DFT results

Compound & Case & Functional & Remark & Result \\
\hline
reaction NiCl$_{2}$* → NiCl* + Cl* on Ni-terminated δ-Ni$_{2}$Si(100) (axes b < a < c) precovered with 13.4 Si per nm² & surface cell area 1.05 nm² & harmonic transition-state theory on r2SCAN+rVV10//rev-vdW-DF2 & the same calculation in rev-vdW-DF2 missed its lab check on clean surfaces' barriers; the surface itself rearranges; it may split as it lands; the saddle is mainly another motion than the bond's breaking & log10 k$_{fwd}$ (s⁻¹) at 200 °C 10.6; log10 k$_{fwd}$ (s⁻¹) at 300 °C 10.9; log10 k$_{fwd}$ (s⁻¹) at 400 °C 11.1 \\
H$_{2}$ dissociation (H$_{2}$* → 2 H*) on Mo(110) with 3.6 preadsorbed PF$_{3}$ per nm² & surface cell area 1.12 nm² & harmonic transition-state theory on rev-vdW-DF2 & this method missed its lab check on clean surfaces' barriers; it may split as it lands & log10 k$_{fwd}$ (s⁻¹) at 200 °C 12.4; log10 k$_{fwd}$ (s⁻¹) at 300 °C 12.5; log10 k$_{fwd}$ (s⁻¹) at 400 °C 12.6 \\
reaction N2H4* → 2 NH2* on Rh(211) precovered with 1.7 (MeCp) per nm² & surface cell area 1.78 nm² & harmonic transition-state theory on optB88-vdW//rev-vdW-DF2 & the same calculation in rev-vdW-DF2 missed its lab check on clean surfaces' barriers; the layer has a lower arrangement that the search missed & log10 k$_{fwd}$ (s⁻¹) at 200 °C 9.5; log10 k$_{fwd}$ (s⁻¹) at 300 °C 10.1; log10 k$_{fwd}$ (s⁻¹) at 400 °C 10.6; log10 of the backward rate constant in site⁻¹ s⁻¹ at 300 °C and unit coverages -10.6 \\
bond-breaking step Si$_{2}$H$_{6}$* → SiH$_{3}$SiH$_{2}$* + H* on silicon-precovered ruthenium (10$\bar{1}$5), 5.9 Si nm⁻² & surface cell area 1.35 nm² & harmonic transition-state theory on r2SCAN+rVV10//rev-vdW-DF2 & the same calculation in rev-vdW-DF2 missed its lab check on clean surfaces' barriers; an adsorbate has partly split; an adsorbed state may be short-lived; it may split as it lands & log10 k$_{fwd}$ (s⁻¹) at 200 °C 13.0; log10 k$_{fwd}$ (s⁻¹) at 300 °C 13.1; log10 k$_{fwd}$ (s⁻¹) at 400 °C 13.1 \\
H$_{2}$O* → OH* + H* on Ir(111) already carrying 2.9 × 10¹⁴ PF$_{3}$/cm² & surface cell area 1.03 nm² & harmonic transition-state theory on RPBE//rev-vdW-DF2 & - & log10 k$_{fwd}$ (s⁻¹) at 200 °C 3.2; log10 k$_{fwd}$ (s⁻¹) at 300 °C 4.8; log10 k$_{fwd}$ (s⁻¹) at 400 °C 5.9; log10 of the backward rate constant in site⁻¹ s⁻¹ at 300 °C and unit coverages 9.4 \\
reaction cyclo[C(CH)CCCHCH]* → CHCCHCHCC* on Al-terminated D023-ZrAl3(110) & - & harmonic transition-state theory on optB88-vdW//rev-vdW-DF2 & the same calculation in rev-vdW-DF2 missed its lab check on barriers & log10 k$_{fwd}$ (s⁻¹) at 200 °C -3.0; log10 k$_{fwd}$ (s⁻¹) at 300 °C -0.2; log10 k$_{fwd}$ (s⁻¹) at 400 °C 1.8; log10 k$_{r}$ (s⁻¹) for the reverse reaction at 300 °C 4.9 \\
reaction HiPr-amd* → iPr-amd* + H* on Al/Cu-terminated θ-CuAl2(101) & HiPr-amd: N,N'-diisopropylacetamidine, iPr-amd: N,N'-diisopropylacetamidinate & harmonic transition-state theory on optB88-vdW//rev-vdW-DF2 & the same calculation in rev-vdW-DF2 missed its lab check on barriers & log10 k$_{fwd}$ (s⁻¹) at 200 °C 6.9; log10 k$_{fwd}$ (s⁻¹) at 300 °C 8.0; log10 k$_{fwd}$ (s⁻¹) at 400 °C 8.7; log10 of the backward rate constant in site⁻¹ s⁻¹ at 300 °C and unit coverages 2.5; log10 of the probability of reaction per surface impingement from the gas at 300 °C 0.0 \\
the reaction Al(N(CH3)2)Cl* → AlCl* + N(CH3)2* on Al/Cu-terminated η2-CuAl(001) (axes b < c < a) & - & harmonic transition-state theory on rev-vdW-DF2 & this method missed its lab check on barriers & log10 k$_{fwd}$ (s⁻¹) at 200 °C 1.0; log10 k$_{fwd}$ (s⁻¹) at 300 °C 3.3; log10 k$_{fwd}$ (s⁻¹) at 400 °C 4.9; log10 of the backward rate constant in site⁻¹ s⁻¹ at 300 °C and unit coverages 8.1 \\
reaction Ru(acac)2(CO)2* → Ru(CH3C(O)CC(CH3)O)(acac)(CO)2* + H* on Al-terminated RuAl(100) precovered with 1.9 acac per nm² & 1.61 nm² cell, acac: acetylacetonate & harmonic transition-state theory on r2SCAN+rVV10//rev-vdW-DF2 & the same calculation in rev-vdW-DF2 missed its lab check on clean surfaces' barriers; an adsorbed state may be short-lived; may be too fast, as any rise to the separated fragments isn't counted & log10 k$_{fwd}$ (s⁻¹) at 200 °C 8.5; log10 k$_{fwd}$ (s⁻¹) at 300 °C 9.2; log10 k$_{fwd}$ (s⁻¹) at 400 °C 9.7 \\
the reaction Si3H8* → SiH3SiH2* + SiH3* on Si-terminated CoSi2(111) precovered with 3.6 CO per nm² & 1.12 nm² cell & harmonic transition-state theory on rev-vdW-DF2 & this method missed its lab check on clean surfaces' barriers & log10 k$_{fwd}$ (s⁻¹) at 200 °C 2.6; log10 k$_{fwd}$ (s⁻¹) at 300 °C 4.1; log10 k$_{fwd}$ (s⁻¹) at 400 °C 5.2; log10(s$_{r}$) at 300 °C, with s$_{r}$ the reactive sticking coefficient without blocking by the layer -8.6 \\
cyclo[CH(SiH$_{3}$)CHCHCHCH]* dissociating to (Cp)* + SiH$_{3}$* on the nickel/silicon-terminated NiSi(010) surface (axes b < a < c) & - & harmonic transition-state theory on RPBE//rev-vdW-DF2 & - & log10 k$_{fwd}$ (s⁻¹) at 200 °C 0.9; log10 k$_{fwd}$ (s⁻¹) at 300 °C 3.2; log10 k$_{fwd}$ (s⁻¹) at 400 °C 4.8; log10 of the probability of reaction per surface impingement from the gas at 300 °C -8.0 \\
Ni(iPr-amd)2* -> Ni(CH$_{3}$CH(CH$_{3}$)NC(CH$_{3}$)NC(CH$_{3}$)CH$_{3}$)(iPr-amd)* + H* on NiAl(110) (Al/Ni termination) precovered with 3.0 C$_{2}$H$_{5}$ per nm² & 1.64 nm² cell, iPr-amd: N,N'-diisopropylacetamidinate & harmonic transition-state theory on rev-vdW-DF2 & this method missed its lab check on clean surfaces' barriers; may be too fast, as any rise to the separated fragments isn't counted & log10 k$_{fwd}$ (s⁻¹) at 200 °C 4.1; log10 k$_{fwd}$ (s⁻¹) at 300 °C 6.0; log10 k$_{fwd}$ (s⁻¹) at 400 °C 7.4; log10(s$_{r}$) at 300 °C, with s$_{r}$ the reactive sticking coefficient without blocking by the layer -5.4 \\
the reaction CH3CHCH2* → CH3CCH2* + H* on Si/Ti-terminated Ti5Si3(0001) & - & harmonic transition-state theory on optB88-vdW//rev-vdW-DF2 & the same calculation in rev-vdW-DF2 missed its lab check on barriers; the program warned about an electronic state & log10 k$_{fwd}$ (s⁻¹) at 200 °C 5.8; log10 k$_{fwd}$ (s⁻¹) at 300 °C 7.0; log10 k$_{fwd}$ (s⁻¹) at 400 °C 7.9; log10 of the backward rate constant in site⁻¹ s⁻¹ at 300 °C and unit coverages -3.3; log10 of the probability of reaction per surface impingement from the gas at 300 °C 0.0 \\
reaction WF$_{6}$* → WF$_{5}$* + F* on Si-terminated tetragonal WSi$_{2}$(112) precovered with 4.8 CH$_{3}$ per nm² & surface cell area 1.24 nm² & harmonic transition-state theory on optB88-vdW//rev-vdW-DF2 & the same calculation in rev-vdW-DF2 missed its lab check on clean surfaces' barriers; the layer rearranges into a higher form than its reference, and a lower one may exist; DFT didn't follow the whole path; may be too fast, as any rise to the separated fragments isn't counted & log10 k$_{fwd}$ (s⁻¹) at 200 °C -4.4; log10 k$_{fwd}$ (s⁻¹) at 300 °C -1.5; log10 k$_{fwd}$ (s⁻¹) at 400 °C 0.6; log10(s$_{r}$) at 300 °C, with s$_{r}$ the reactive sticking coefficient without blocking by the layer -11.2 \\